Crystal  Case  Functional  Remark  Result
the reaction Cu(P(CH3)3)* → Cu* + P(CH3)3* on Al/Cu-terminated θ-CuAl2(101)  -  r2SCAN+rVV10//rev-vdW-DF2  this method puts whole depositions too far uphill  reaction energy relative to isolated adsorbed species, without coadsorbate interactions 0.28 eV
the reaction Ti(CH3CH(CH3)O)2N* → Ti(CH3CH(CH3)O)N* + CH3CH(CH3)O* on N/Ti-terminated TiN(100)  -  r2SCAN+rVV10//rev-vdW-DF2  this method puts whole depositions too far uphill  reaction energy relative to isolated adsorbed species, without coadsorbate interactions 1.43 eV
decomposition of surface-bound CHCHCHCHCH to surface-bound CHCHCHCHC and hydrogen adatom on Pt(111)  -  r2SCAN+rVV10//rev-vdW-DF2  not checked against measurements  reaction energy relative to isolated adsorbed species, without coadsorbate interactions -0.26 eV
Mo(NH3)Br* rearrangement to Mo(HBr)(NH2)* over Mo/N-terminated β-Mo2N(001)  -  RPBE//rev-vdW-DF2  this method puts whole depositions too far uphill  reaction energy relative to isolated adsorbed species, without coadsorbate interactions 1.58 eV
the reaction Rh(acac)* + O* → Rh* + CH3C(O)2CHC(CH3)O* on Rh(100)  acac: acetylacetonate  RPBE//rev-vdW-DF2  this method puts whole depositions too far uphill  reaction energy relative to isolated adsorbed species, without coadsorbate interactions 0.57 eV
otherwise unpassivated Ge(001)-(2×1)  reaction PHC(CH3)3* → PC(CH3)3* + H* (decomposition of an adsorbed fragment; the group's H moves to a surface Ge atom that is bonded to its site, and its P atom bonds to a surface Ge atom that is bonded to its site) at neighbouring atoms of two dimers in one row (Ge-PHC(CH3)3 and Ge-H), 2.56 nm² supercell  HSE06-D3(BJ)//r2SCAN+rVV10  not checked against measurements  E_rxn 0.14 eV; E_rxn to the product, at the best site located 0.13 eV
the reaction CH3N(CH)CH2* → CH3N(CH)CH* + H* on Al/Ru-terminated RuAl(110)  -  optB88-vdW//rev-vdW-DF2  not checked against measurements  reaction energy relative to isolated adsorbed species, without coadsorbate interactions -0.26 eV
HCOOH* dissociation to CHOH* + O* on O/Ru(0001) with an initial coverage of 9.8 O atoms/nm²  supercell area of 1.02 nm²  rev-vdW-DF2  not checked against measurements  reaction energy relative to isolated adsorbed species, without coadsorbate interactions 0.58 eV
the reaction CF3CHO* → CF3CO* + H* on Ir(111) precovered with 3.9 N per nm²  1.03 nm² cell  rev-vdW-DF2  not checked against measurements  reaction energy relative to isolated adsorbed species, without coadsorbate interactions -0.49 eV
the reaction Al(N(CH3)2)3* + CuCl* → Al(N(CH3)2)3Cl* + Cu* on Al/Cu-terminated η2-CuAl(001) (axes b < c < a)  -  r2SCAN+rVV10//rev-vdW-DF2  this method puts whole depositions too far uphill  reaction energy relative to isolated adsorbed species, without coadsorbate interactions 0.03 eV
otherwise H-covered 2×1 surface of 3C-SiC(001)  reaction SiHCl(g) → SiHCl* (addition to dangling bonds; the Si atom bridges the two sites) at the two atoms of one dimer (bare Si and bare Si), 1.52 nm² supercell  rev-vdW-DF2//r2SCAN+rVV10  not checked against measurements  reaction energy at the most stable site found, from separated reactants to product -3.04 eV
amorphous-phase TeO2  reaction Te-O + H2O → Te-OH + H-O of one molecule with one Te-O bond, for one representative 2.13 Å Te–O bond, attacked Te coordinated by 4 O, leaving O by 2 Te, Te–O–Te angle 132°  PBE0-D3(BJ) on r2SCAN+rVV10 geometries  the same calculation in r2SCAN+rVV10 missed its lab check on reaction energies; a learned potential made the glass; other bonds change too  reaction energy relative to the gas-phase molecule and the pristine glass (negative = exothermic) -0.05 eV
uncovered Co(0001) surface  reaction AlCl3 → AlCl2* + Cl* (dissociative adsorption), 0.84 nm² supercell  rev-vdW-DF2//r2SCAN+rVV10  not checked against measurements; other bonds change too  E(product) − E(separated reactants) -2.19 eV
dissociation of adsorbed CH3C(CH3)CH3 into CH3C(CH2)CH3* and H* on Al-terminated NiAl(100)  -  optB88-vdW//rev-vdW-DF2  not checked against measurements  reaction energy relative to isolated adsorbed species, without coadsorbate interactions -0.49 eV
the reaction Ti(CH3)(Cp)* → Ti(CH3)* + (Cp)* on Si/Ti-terminated C54-TiSi2(131) (axes a < b < c)  -  optB88-vdW//rev-vdW-DF2  this method puts whole depositions too far uphill  reaction energy relative to isolated adsorbed species, without coadsorbate interactions 0.89 eV
amorphous-phase Na2Si2O5  reaction Si-O + HF → Si-F + H-O of one molecule with one Si-O bond, for one representative 1.67 Å Si–O bond, attacked Si coordinated by 4 O, leaving O by 2 Si, Si–O–Si angle 128°  PBE0-D3(BJ) on r2SCAN+rVV10 geometries  the same calculation in r2SCAN+rVV10 missed its lab check on reaction energies; a learned potential made the glass; other bonds change too; the search is unsure in glasses with a metal  reaction energy relative to the gas-phase molecule and the pristine glass (negative = exothermic) -0.24 eV
dissociation of adsorbed CH2CHCH into CH2CCH* and H* on Al-terminated Ni2Al3(10-11)  -  optB88-vdW//rev-vdW-DF2  not checked against measurements  reaction energy relative to isolated adsorbed species, without coadsorbate interactions -0.13 eV
α-cristobalite SiO2(101) with 4.9 NH2 per nm²  etch step (*O)SiF3 + HF(g) + H2O(g) → *OH + H2O(g) + SiF4(g) (HF breaking the last Si-O back bond, with H2O as the proton's relay; once the site has reacted with 2 HF), cell area 1.63 nm²  rev-vdW-DF2//r2SCAN+rVV10  not checked against measurements; the surface is metastable, as it has a lower form  energy of reaction for infinitely separated reactants and products 0.08 eV; ΔE on going from isolated reactants to isolated products at the preferred site among those tested -0.08 eV; final-state energy relative to the separated reactants (products still adsorbed) -0.72 eV
SiH3CH3* dissociation into SiH2CH3* and H* on the Si-terminated (112) surface of tetragonal MoSi2 with 16.9 preadsorbed F atoms per nm²  supercell area of 1.24 nm²  RPBE//rev-vdW-DF2  not checked against measurements; the surface itself rearranges; the layer rearranges into a higher form than its reference, and a lower one may exist; an adsorbed state may be short-lived; the layer has a lower arrangement that the search missed; may include a further rebuilding of the surface  reaction energy relative to isolated adsorbed species, without coadsorbate interactions 1.20 eV
amorphous GeSe  reaction Ge-Se + HF → Ge-F + H-Se of one molecule with one Ge-Se bond, at one 2.55 Å bond picked for a low transition state, with the attacked Ge bonded to 2 Se, and the leaving Se to 2 Ge at an angle of 107° to the bond  PBE0-D3(BJ) on r2SCAN+rVV10 geometries  the same calculation in r2SCAN+rVV10 missed its lab check on reaction energies; a learned potential made the glass; the attacked bond doesn't fully break  reaction energy relative to the gas-phase molecule and the pristine glass (negative = exothermic) -0.02 eV
reaction Cu(P(CH3)3)(acac)* + O* → Cu(P(CH3)3)* + CH3C(O)2CHC(CH3)O* on Cu(111)  acac: acetylacetonate  r2SCAN+rVV10//rev-vdW-DF2  this method puts whole depositions too far uphill  reaction energy relative to isolated adsorbed species, without coadsorbate interactions 0.54 eV
breakdown of CH2C(CH)CH2 already adsorbed on Hf/N-terminated HfN(100) into CH2CCH* and CH2*  -  optB88-vdW//rev-vdW-DF2  not checked against measurements  reaction energy relative to isolated adsorbed species, without coadsorbate interactions 0.73 eV
reaction AlCpI2* → AlI2* + (Cp)* on Al-terminated D023-ZrAl3(110)  -  rev-vdW-DF2  this method puts whole depositions too far uphill  reaction energy relative to isolated adsorbed species, without coadsorbate interactions -0.10 eV
CHCCHCC* dissociation to CHCC* and CHC* on Al–Ir-terminated IrAl(110) with an adlayer of 15.6 Al atoms nm⁻²  supercell area of 1.02 nm²  rev-vdW-DF2  not checked against measurements; the surface itself rearranges; the products may have a lower form, or attract  reaction energy relative to isolated adsorbed species, without coadsorbate interactions 1.06 eV
hydroxylated bixbyite In2O3(111), with 3.4 bridging OH per nm²  reaction O-H* + SiH2Cl2 → O-SiH2Cl* + HCl (first ligand exchange), cell area 1.78 nm²  r2SCAN+rVV10  not checked against measurements; other bonds change too  energy of reaction ΔE_r (reactants and products both separated) -0.64 eV
isomerization of adsorbed cyclo[CH(CH3)CH2N(CH3)2SiHO] to adsorbed SiHOCH(CH2N(CH3)2)(CH3) on the (111) facet of Ni  -  r2SCAN+rVV10//rev-vdW-DF2  not checked against measurements  reaction energy relative to isolated adsorbed species, without coadsorbate interactions 0.12 eV
SiH3Cl* → SiH2Cl* + H* on Ni/Si-terminated NiSi(111) with 2.6 preadsorbed PF3 per nm²  supercell area of 1.16 nm²  RPBE//rev-vdW-DF2  not checked against measurements; an adsorbed state may be short-lived  reaction energy relative to isolated adsorbed species, without coadsorbate interactions -1.24 eV
step in which adsorbed cyclo[CH2CH2CH2CHCH] gives up H to the Si-terminated ZrSi2(021) surface (axes c < a < b), leaving cyclo[CH2CH2CHCHCH]*  -  r2SCAN+rVV10//rev-vdW-DF2  not checked against measurements  reaction energy relative to isolated adsorbed species, without coadsorbate interactions 0.06 eV
(100)-oriented Si0.5Ge0.5 with a 2×1 surface whose dimer atoms each carry one H  etch step (*Si)2(*SiH)GeH → the surface without it + GeH2(g) (GeH2 leaving, with its neighbour's H), at the Ge that starts bonded to H at 1.54, Si at 2.40, Si at 2.41 and Si at 2.44 Å, whose 2.41 Å bond breaks, whose 2.40 Å bond breaks, whose 2.44 Å bond breaks, 1.22 nm² cell  rev-vdW-DF2//r2SCAN+rVV10  not checked against measurements; one random arrangement of the alloy  reaction energy (to the separated products, at the best site found) 5.54 eV
bare Si(100)-p(2×2) with buckled dimers  reaction SiH3(NiPr2) → SiH3* + NiPr2* (dissociative adsorption), cell area 1.18 nm²  r2SCAN+rVV10  not checked against measurements; the path was followed in a higher electronic state  E(product) − E(separated reactants) -2.33 eV
otherwise unpassivated Ge(001)-(2×1)  reaction H* + H* → H2(g) (recombinative desorption) at facing atoms of two dimer rows (Ge-H and Sn-H), 2.56 nm² supercell  rev-vdW-DF2//r2SCAN+rVV10  not checked against measurements  energy of reaction to the separated products 0.15 eV; energy of reaction to the adsorbed products (desorption not included) 0.17 eV; desorption energy of the gaseous product -0.02 eV
dissociation of adsorbed SiBr3I into SiBr3* and I* on Si-terminated Mo5Si3(110)  -  r2SCAN+rVV10//rev-vdW-DF2  not checked against measurements  reaction energy relative to isolated adsorbed species, without coadsorbate interactions -1.81 eV